DFT results

formula & system & theory & remark & result \\
\hline
Zn$_{2}$SnO$_{4}$ (P$_{4122}$) with 6.25% of the Zn sites occupied by Ge (1.5×10²¹ cm⁻³) & periodic supercell, dopant charge state q = 0, site next to 4 O, undoped r2SCAN cell parameters, site point group 2, SOC not included & HSE06 on r2SCAN geometries & not checked against measurements; another form is close in energy, and other methods may prefer it; one dopant per cell can't show mixed charge states & number of free carriers per dopant in the host's bands 0.00 \\
reaction in water of the HF$_{2}$⁻ anion with the silicon nitride model compound Si(NH$_{2}$)$_{3}$-NH$_{2}$ to break the Si–N bond & no explicit water beyond the model, etchant concentration 1 mol·L⁻¹, associative mechanism & LC-ωPBE-D3(BJ)/SMD//B3LYP-D4 & this method missed its lab check; the change with temperature is unreliable; with so few waters the barrier may be far off; ωB97M-V's Si-N barriers are far below those from measured etch rates & log10 of the Eyring rate per bond in s⁻¹ (80 °C, 1 mol/L of etchant) 1.5 \\